Computed values

barium copper fluoride BaCuF4 (space group Cmc21, #36), (0 1 0) surface, 14.3 Å thick; GGA-PBEsol; max. atomic spin moment ms 0.734 μB
S3Se5Sn2Ta2, 2D form; WC; DOS within ~0.4 eV of EF 0.340 states/eV per atom; ΔE_mix vs. isostructural 2D TaSnS4 and 2D TaSnSe4 -7.747 meV atom⁻¹